[r2SCAN+rVV10 shifted to the HSE06 gap] C₂₄H₂₂I₆S₆ [No. 2]: index of refraction at 589 nm = 1.81
[HSE06] amorphous GeO₂, interstitial C, arithmetic mean over sites (remark: this method failed its lab check; a learned potential made the glass; only 3 of 6 sites gave a value): effective electron–electron correlation energy U (charge state +1) = -1.18 eV, effective electron–electron correlation energy U (charge state -1) = 0.06 eV
[r2SCAN+rVV10] C₁₈H₁₅F₄IrNO [No. 2]: Vzz(Ir) = 25.2 ×10²¹ V/m², EFG asymmetry parameter η at the Ir site = 0.50
[HSE06] Cs2NaPa3S8 [R3m]: maximum absolute local magnetic moment on Pa (atomic-sphere integration) = 0.89 μB
[HSE06+SOC] Ba₃Bi₂O₆ [No. 2], p-type conduction (remark: The holes are so heavy that they may hop rather than move in bands, which the calculation assumes): maximum PF/τ at 600 K = 3.9 ×10¹⁰ W/(m K² s), maximum PF/τ at 900 K = 4.4 ×10¹⁰ W/(m K² s)
[r2SCAN] LaGaIrO₆ [No. 163]: unsigned on-site spin magnetic moment (Ir, w/ SOC) = 1.05 μB, unsigned on-site spin magnetic moment (O, w/ SOC) = 0.16 μB
[GW (G0W0@r2SCAN)] half-Heusler HfRhSb [F-43m]: computed band gap with SOC = 1.36 eV
[r2SCAN+SOC] 15R-SiC [R3m], electrons: S (600 K, doping 1e+20 cm⁻³) = -177 μV K⁻¹
[r2SCAN+rVV10 with HSE06 band edges] P21/m PbTi3O7(001) on Cmcm AgCuS(001): valence band lineup (PbTi₃O₇ measured from AgCuS) = -1.41 eV, conduction band lineup (PbTi₃O₇ measured from AgCuS) = 0.72 eV
[r2SCAN] NbVCo [Imma]: Curie–Weiss temperature = 10 K
[r2SCAN+SOC] Mn₂Cu₄InSn [No. 166]: local orbital moment on Mn for spin quantisation along the c axis = 0.012 μB, orbital contribution to the Mn magnetic moment with spins oriented along the a axis = 0.012 μB
[DD-RSH-CAM] Na₂LuMoO₄(PO₄) [No. 73], Mo-on-Lu antisite: transition level ε(−1/0) measured from the VBM = 6.46 eV, transition level ε(−1/0) measured down from the CBM = 1.73 eV
[HSE06+SOC] Al₀.₇₅In₀.₂₅N/Ga₀.₈₇₅In₀.₁₂₅N heterojunction on a (0001) GaN substrate (remark: this method failed a lab check: barrier for holes): valence band lineup (Al0.75In0.25N measured from Ga0.875In0.125N) = -0.475 eV
[r2SCAN+rVV10] Ba₃Au₂Bi₂ [No. 12]: Vzz(Au) = 37.2 ×10²¹ V/m², EFG asymmetry parameter η at the Au site = 0.12, unsigned quadrupole coupling constant (QCC) of Au = 492 MHz, frequency of the uppermost Au NQR line = 247 MHz
[r2SCAN+rVV10] La₂AuAlTe₅ [No. 36], 197Au Mössbauer spectroscopy: quadrupolar splitting for Au = 2.41 mm/s, Vzz(Au) = 22.6 ×10²¹ V/m², EFG asymmetry parameter η at the Au site = 0.20
[r2SCAN+SOC] MgNb₂Co₂ [No. 127]: local orbital moment on Nb for spin quantisation along the c axis = 0.006 μB
[r2SCAN with HSE06 band edges] CaP₄O₁₁ [No. 64], vacant O site, 16g site at (0.13, 0.15, 0.6) (remark: further charges may be stable): transition level ε(0/+2) measured from the VBM = 1.56 eV, transition level ε(0/+2) measured down from the CBM = 5.84 eV
[r2SCAN] Sc₄CN [No. 12]: nearest-neighbour bond length d(Sc–N) = 2.25 angstrom, nearest-neighbour bond length d(Sc–C) = 2.26 angstrom
[r2SCAN with HSE06 band edges] Ga3AlO6 [R-3], Ho on Ga's site, site 6c at 0 0 0.18, in the growth that favours it most: ΔEf(q = +2) with the Fermi energy at the VBM = 1.05 eV
[r2SCAN] Lu₂Co₇ [No. 166]: plasma energy = 3.26 eV, RMS Fermi velocity = 2.69 ×10⁵ m/s, resistivity–mean free path product (ρλ) = 16.1 ×10⁻¹⁶ Ω m², smallest principal plasma frequency = 3.16 eV, largest intraband plasma frequency = 3.45 eV, ρλ product along the best axis = 15.8 ×10⁻¹⁶ Ω m²
[r2SCAN with HSE06 band edges] tungsten dinitride (WN₂) [No. 227], Nb at the W position: transition level ε(−1/0) measured from the VBM = 0.39 eV
[r2SCAN+SOC] gallium(III) sulfide (Ga₂S₃) [No. 8]: undoped Seebeck coefficient at 900 K in the density-of-states scattering model = -973 μV K⁻¹
[r2SCAN with HSE06 band edges] Sr₅Ga₆O₁₄ [No. 14], interstitial Sr, under the most favorable growth conditions for the defect (remark: further charges may be stable): midgap formation energy = 0.98 eV
[r2SCAN+rVV10] MgCd₂Se₃ [No. 44]: rms displacement of Se along the a axis at 298 K = 0.127 angstrom, root mean square displacement (RMSD) of Se along the crystallographic b axis at 298 K = 0.125 angstrom, rms displacement of Se along c at 298 K = 0.133 angstrom
[r2SCAN+SOC] barium copper sulfur fluoride (BaCuSF) [No. 129]: undoped Seebeck coefficient at 900 K in the density-of-states scattering model = -1013 μV K⁻¹
[r2SCAN+SOC] Ti5FeCo4 [P4/mmm]: magnetic anisotropy energy density = -0.0070 MJ/m³, E_MCA = -0.0012 meV per magnetic atom
[r2SCAN] Y₂Au₂Zn [No. 127], 197Au Mössbauer spectroscopy: quadrupolar splitting for Au = 2.04 mm/s, Vzz(Au) = 19.2 ×10²¹ V/m², EFG asymmetry parameter η at the Au site = 0.06
[r2SCAN+rVV10] 2D heterostructure WTe₂/W₀.₂₅Mo₀.₇₅Te₂: interfacial dipole shift = -0.048 eV
[HSE06] amorphous Se-Sb-As (20 at.% Sb and 13 at.% As, balance Se) (remark: a learned potential made the glass; the network and its density may be an artifact of the potential): computed gap without tail states = 2.074 eV
[r2SCAN] Sr₂Au₄In₂Al [No. 139], 197Au Mössbauer spectroscopy: quadrupolar splitting for Au = -2.26 mm/s, Vzz(Au) = -20.9 ×10²¹ V/m², EFG asymmetry parameter η at the Au site = 0.33
[r2SCAN] Sr₅Si₂As [No. 140]: E_form = -0.7 eV atom⁻¹
[r2SCAN shifted to the HSE06 gap] BaPdPtO6 [P312]: index of refraction at 589 nm = 0.99